First-principles data

| compound | space group | system | functional | calculated VBM–CBM gap [eV] |
|---|---|---|---|---|
| AgBO₂ (silver metaborate) | I4̄2d, No. 122 | (1 1 0)-oriented surface, 14.8 Å thick film | TASK | 2.41 |